Calculated properties

a shorted capacitor of polar (Pca21) ZrO2 (001) between W(110) electrodes, 8 cation planes thick, bcc W strained to fit the film, abrupt single-domain model, polarization counted from cubic fluorite, with 1/2 O removed for each outermost cation at its top interface, at the bottom electrode by PBEsol on r2SCAN+rVV10 geometries (remark: the same calculation in r2SCAN+rVV10 missed its lab check; includes any change in the interface's bonding) -> n-type SBH difference between polarization states (away from minus toward the electrode) -0.34 eV
CoSi [#198], freestanding (111) thin film (t = 0.76 nm), N-covered top face (3 atoms per nm², ordered), Co termination cut 0.71 Å above the next Si layer, opposite face unlike it, 12 atomic planes by PBEsol on rescaled r2SCAN geometries (remark: not checked against measurements) -> nitrogen adsorption energy ΔE_ads per adatom (referenced to ½ N2, negative if favorable, without zero-point correction) -0.30 eV
clean NiO(100) slab, etch step *OH + *OH → *O + H2O(g) (H2O forming from OH and a neighbouring OH; once the site has reacted with 2 HF), periodic surface cell, 1.38 nm² in area by ωB97M-V//r2SCAN+rVV10 (remark: not checked against measurements; no Hubbard U; the initial surface may have a lower form; the reference surface relaxed to a lower form) -> ΔE_rxn including desorption of the products 0.98 eV
zinc-blende BN, boron antisite on the nitrogen site, charge 0, spin 1, about Cs symmetry, nucleus: B with 3 N at 1.55 to 1.58 Å and 1 B at 1.59 Å, 1.59 Å from the atom with the most spin by hybrid DFT (HSE06) (remark: the ground state is unsure; in a test radical the isotropic part was over 25% off the all-electron value) -> isotropic ¹¹B hyperfine coupling constant -6.05 MHz, dipolar hyperfine coupling T of ¹¹B (A∥ = a_iso + 2T) 2.35 MHz
CH3OH* → CH3* + OH* on Mo(321) precovered with 6.3 I atoms/nm², slab area 1.11 × 10⁻¹⁴ cm² per cell by r2SCAN+rVV10//rev-vdW-DF2 (remark: the same calculation in rev-vdW-DF2 missed its lab check on clean surfaces' barriers; a structure isn't fully relaxed; the program warned about an electronic state) -> activation energy from the adsorbed reactant 1.12 eV, activation energy of the reverse reaction from the separately adsorbed products 2.65 eV, saddle-point energy with respect to the gaseous reactant 0.26 eV, ΔETS relative to the clean surface (gas-phase reference for both) 0.69 eV
β-Si3N4(0001) at a coverage of 6.0 F nm⁻² plus 6.0 NH nm⁻², ligand transfer F* + Hhfac → hfac* + HF, which hands hfac to a top Si atom (originally bonded to 3 N and 1 F), periodic surface cell, 1.50 nm² in area by RPBE//r2SCAN+rVV10 (remark: not checked against measurements; the product has a lower form) -> reaction energy from the separated reactants to the separated products 1.81 eV, desorption energy of the gaseous reaction product 0.15 eV
amorphous mixed oxide of indium, gallium and zinc in the atomic proportions 5:1:3, O atom (bonded to 1 Ga and 2 Zn at 1.89 to 1.95 Å), non-defective cell, melt-quench realization 6 by r2SCAN with semicore states (remark: such values missed their lab check; a learned potential made the glass) -> electric quadrupole coupling constant C_Q of the O-17 nucleus 4.11 MHz
a-InGaZnO4 at a low density of 4.75 g/cm³, Zn atom (bonded to 4 O; 3.07 Å from the defect) at an O vacancy holding one H (charge -1; as H on metal; the missing O was bonded to 3 In; nearest metals In at 1.7 Å, In at 1.7 Å, In at 2.2 Å, Zn at 3.1 Å and Zn at 3.3 Å) by DFT (r2SCAN) (remark: not checked against measurements; a learned potential made the glass; it may ionize in a larger cell; metals trap two of the electrons, and in HSE06 such forms are almost never as stable as charge +1; without the cell's charged background, about 0.2 eV higher per unit of positive charge; with the core hole its sign may differ) -> initial-state contribution to the Zn 1s binding energy shift from the average over Zn atoms in the defect-free film -0.35 eV, initial-state zinc 1s core-electron binding energy minus that of the same atom without the defect -0.25 eV
Ga2O3 in the amorphous state, O atom (neighbours Ga at 1.81 Å (which has 4 O), Ga at 1.86 Å (5 O), Ga at 2.08 Å (4 O); 2.18 Å from the defect) at an O vacancy (charge 0; the missing O was bonded to 3 Ga; nearest metals Ga at 1.4 Å, Ga at 1.7 Å, Ga at 2.3 Å, Ga at 3.0 Å and Ga at 3.6 Å) by HSE06 ΔSCF on r2SCAN geometries (remark: not checked against measurements; a learned potential made the glass) -> ΔBE(O 1s) relative to the O mean in the defect-free film -0.33 eV
amorphous Ga-Zn oxide (Ga:Zn = 2:1), O atom (neighbours Ga at 1.83 Å (which has 4 O), Ga at 1.86 Å (4 O), Zn at 1.89 Å (4 O)), defect-free, quenched sample 5, 1 eV broadening, energy scale calibrated to ZnO's measured peak by r2SCAN with half a core hole (remark: such values missed their lab check; a learned potential made the glass) -> onset energy of the oxygen K-edge NEXAFS spectrum at the 0.25 Mb level 533.44 eV, center of gravity of the O K-edge absorption from 528 to 548 eV 539.25 eV, 1st peak energy in O K-XANES (of 2 peaks) 537.3 eV, photon energy of O K-edge absorption peak 2 of 2 543.4 eV
Al adatom on Rh(110) by DFT (PBEsol) (remark: the same calculation in r2SCAN+rVV10 missed its lab check on barriers) -> adatom migration barrier for hopping in the most favourable direction 0.288 eV, hopping diffusion barrier along the second easiest direction 1.494 eV, Ea (exchange mechanism, adatom with surface atom) 0.714 eV
monoclinic HfO2 [P21/c], Ba on Hf's site next to F on O's site, on the O site with 3 Hf neighbours at a mean 2.08 Å, net spin 1 μB at charge 0 and 0 μB at charge -1 by DD-r2SCAN (remark: one charge is never the lowest (negative U); such values missed their lab check) -> vertical emission energy for radiative electron capture at charge state 0 3.05 eV, vertical optical transition energy for electron ionization at q = -1 6.06 eV
individual manganese atom adsorbed on the (100) surface of copper under an equibiaxial compressive strain of 1.5% by transition-state theory on RPBE with r2SCAN+rVV10's prefactor (remark: not checked against measurements) -> adatom hop rate per path along the easy diffusion direction at 25 °C 840000 s⁻¹, adatom hop rate per path along the easy diffusion direction at 100 °C 1.8e+07 s⁻¹, adatom hop rate per path along the easy diffusion direction at 250 °C 5.7e+08 s⁻¹, adatom hop rate per path along the easy diffusion direction at 400 °C 3.9e+09 s⁻¹
pyridine⁺/NbF5⁻ ion-pair formation from gas-phase NbF5(py) by electron impact, e⁻ + NbF5(py) → NbF5⁻ + pyridine⁺ + e⁻, py: pyridine by r2SCAN-D4//ωB97X-D3(BJ) (remark: not checked against measurements) -> 0 K thermochemical threshold energy 8.56 eV
amorphous mixed oxide of indium, gallium and zinc in the atomic proportions 1:3:6, Ga atom (neighbours O at 1.79, 1.90, 1.91 and 1.94 Å; nearest metal Ga at 2.81 Å; 2.4 Å from the defect) at an O vacancy (charge +2; the missing O was bonded to 1 Ga and 2 Zn; nearest metals Zn at 1.8 Å, Ga at 2.4 Å, Zn at 2.5 Å, Zn at 2.7 Å and Ga at 2.8 Å) by DFT (r2SCAN) (remark: not checked against measurements; a learned potential made the glass; includes a lasting rearrangement of the glass; without the cell's charged background, about 0.2 eV higher per unit of positive charge; with the core hole its sign may differ) -> initial-state contribution to the Ga 1s binding energy shift from the average over Ga atoms in the defect-free film 0.69 eV, initial-state gallium 1s core-electron binding energy minus that of the same atom without the defect 0.84 eV
HfO2/SiO2/Si(001), O atom (bonded to 2 Si at 1.62 to 1.64 Å with an angle of 149°; 2.0 Å from the defect's centre; at the Si/SiO2 interface at the channel's lower face) at a Si dangling bond (backed by two Si and one O) with added F (charge 0; 0.1 Å into the amorphous SiO2 from the Si/SiO2 interface at the channel's lower face) in a stack by r2SCAN ΔSCF on HSE06 geometries (remark: atoms' shifts narrowly missed their lab check; one small model of the interface) -> EB(O 1s, with defect) − EB(O 1s, same atom without defect) 0.16 eV
2H-AlN, aluminum-site lithium next to aluminum-site lithium, charge -1, spin 1/2, about C1 symmetry, nucleus: N with 4 Al at 1.88 to 1.90 Å, 3.48 Å from the atom with the most spin by hybrid DFT (HSE06) (remark: the ground state is unsure) -> ¹⁴N Fermi contact hyperfine constant 4.88 MHz, nitrogen-14 anisotropic hyperfine parameter (A∥ − a)/2 1.27 MHz, CQ(¹⁴N) 0.20 MHz, asymmetry parameter of the electric-field-gradient (EFG) tensor 0.56, integrated spin magnetization in the atom's Voronoi volume 0.022 electrons, s-orbital spin population in the atom's PAW sphere 0.002 electrons
Si diffusion along the coincidence interface of Rh(111) with Al-terminated α-Al2O3(0001), matched at 3:1 surface cells, rotated by 30°, Al2O3 strained by -2.2% and -2.2% by RPBE (remark: the same calculation in r2SCAN missed its lab check; an idealized interface; the cell's two interfaces act on each other across the thin layer) -> activation energy for diffusion along [-101] (including any defect formation energy) 1.88 eV, activation energy for diffusion along [1-21] (including any defect formation energy) 1.88 eV, activation energy in the easiest direction minus the bulk value -0.74 eV, difference between grain-boundary and bulk activation energies plus segregation energy (lowest-barrier direction) -1.20 eV
acidic hydrolysis of SiF3-H with H3O⁺ in aqueous solution (Si–H bond scission), with 3 extra explicit water molecules and 1 M etchant, via an associative route by PBE0-D3(BJ)/SMD//B3LYP-D4 (remark: this method missed its lab check; probably too high, as the hydronium must stay beside the bond) -> Gibbs free energy of association of the separated reactants into the reactant complex at 25 °C 36.4 kJ/mol, Gibbs energy of the first transition state relative to the separated reactants (2 Si-O bonds form and H transfer, 25 °C) 95.7 kJ/mol, Gibbs free energy of the intermediate (adduct) relative to the separated reactants at 25 °C 69.6 kJ/mol, ΔG(separated reactants → TS2) for Si–H bond cleavage with transfer of H at 25 °C 106.1 kJ/mol, Gibbs free energy of the product complex relative to the separated reactants at 25 °C -37.1 kJ/mol
cubic SeZn, zinc-site aluminum next to the zinc vacancy, minimum-energy configuration at every charge state by DFT (r2SCAN) (remark: not checked against measurements) -> relaxation volume ΔV_rel of the -1 charge state, Fermi energy at the valence band edge -12.0 Å^3, relaxation volume for q = -1, EF at the CBM -22.5 Å^3, min. slope of formation energy vs. (001) biaxial tensile strain across orientational variants of the defect, q = -1, EF = VBM 35 meV/%, (dE_f/dε_∥)_max over orientations, (001) biaxial strain, tension positive, q = -1, EF = E_VBM 43 meV/%, strain derivative of the defect formation energy for uniaxial stress along [110] (tensile strain positive), charge state -1, EF at the VBM, minimum over defect orientations 15 meV/%, strain coefficient of the formation energy (tension positive) for uniaxial loading along [110] with free lateral relaxation, most positive over orientations, charge -1, Fermi level at EV 22 meV/%
two-atom system of uncharged Fe and Ge in free space, lowest-lying state found, central collision (b = 0), energy in the centre-of-mass frame by scalar-relativistic CCSD(T) (remark: not checked against measurements; a point of its curve is missing) -> r_min at 100 eV 0.996 Å
sphalerite (SZn), sulfur-site nitrogen, M_tot = 1 μ_B at q = 0, M_tot = 0 μ_B at q = -1 by HISS (remark: from an extrapolated curve; such values missed their lab check) -> reorganization energy in charge state 0, from the optimized geometry of charge state -1 0.77 eV
amorphous Ga-Zn mixed oxide with a molar Ga-to-Zn ratio of 1:5, O atom (bonded to 4 Zn; 3.71 Å from the defect) at interstitial H (charge +1; as a hydroxyl; nearest metals Zn at 2.3 Å, Zn at 2.3 Å, Zn at 2.5 Å, Zn at 2.6 Å and Zn at 2.6 Å) by HSE06 on r2SCAN geometries (remark: such values missed their lab check; a learned potential made the glass; the sign means little, as η is near 1) -> electric quadrupole coupling constant C_Q of the O-17 nucleus -1.60 MHz
perovskite (SrTiO3)_8 containing 6 Sr-site Ca and 6 Ti-site Hf, one special quasirandom structure, stress-free, space group P1, pseudo-cubic axes ordered a ≤ b ≤ c by DFT-LDA (remark: not checked against measurements; the perovskite cell's tilts and polarity may come from its cation order; omits the quantum motion that keeps real SrTiO3 non-polar; includes local shifts around the defects) -> mean polar displacement Δ_Ti along a 0.040 Å, average b-axis polar displacement of titanium atoms 0.032 Å, mean polar off-centring of titanium along the c axis 0.115 Å